Calculations on Cs2 I6 Na1 V1 in P-3m1, no. 164 with MS2 (remark: doubtful: the run may have ended in a false, metastable or unconverged electronic or spin state) yield a DOS within ~0.2 eV of EF of 0.526 states/eV per atom and a spin polarization near the Fermi level of 99.99 %.
Calculations on Cd1 Cs1 La1 Te3 in Cmcm, no. 63 (uniaxial strain ∥ [100]: +1.5%, transverse dimensions constant) with r²SCAN yield a strain energy per atom of 1.067 meV atom⁻¹ and an applied uniaxial stress (σ > 0 for tension) of 0.626 GPa.
With DFT-LDA, we obtain for Cl1 P1 Ta1 in Cm, no. 8 (under biaxial strain of +1% in the (001) plane) a computed energy band gap of 0.00 eV.
With r²SCAN, we obtain for Mo4SiC2P in P-6m2 a V/N of 12.8 A^3/atom.